First-principles data

## tetragonal GeSi₂ in No. 119, (001) in-plane biaxial strain of -3%, no out-of-plane cell relaxation
r2SCAN meta-GGA results
energy relative to the unstrained structure: 27.09 meV/atom
average in-plane stress (tensile positive): -7.283 GPa